wurtzite-derived Mg2PN3 by DFT (r2SCAN) => shear modulus 94 GPa, Young's modulus 237 GPa
anti-rutile Ti2N by DFT (r2SCAN) => shear modulus 123 GPa, Young's modulus 310 GPa
Sr3GeO in Pnma by DFT (r2SCAN) => shear modulus 36 GPa, Young's modulus 86 GPa
Heusler Cu2HfAl in Fm-3m by DFT (r2SCAN) => shear modulus 59 GPa, Young's modulus 157 GPa
Y2Ni3B6 in Cmmm by DFT (r2SCAN) => shear modulus 147 GPa, Young's modulus 353 GPa
ZrGeSb in P4/nmm, no. 129 by r2SCAN+rVV10 => shear modulus 82 GPa, Young's modulus 197 GPa
ordered GeTe0.8Se0.2 in I4/mmm, no. 139 by r2SCAN+rVV10 => shear modulus 45 GPa, Young's modulus 106 GPa
Sc3TaN4 in Cmmm, no. 65 by DFT (r2SCAN) => shear modulus 187 GPa, Young's modulus 449 GPa